Calculated properties

We ran r2SCAN meta-GGA on substitutional B on the Si site at the C core of the basal 90° Shockley partial dislocation in SiC in P6_3mc, no. 186 (4H polytype, Burgers vector 1/3⟨1-100⟩, line along ⟨11-20⟩, glide plane (0001), core structure: glide set, with the single-period reconstruction, one defect per 12.3 Å of line) and found that its shortest interatomic distance from B in the bulk crystal (charge state -1) is 1.76 Å and its q_Löwdin(B), bulk, defect charge -1 is 0.10 e.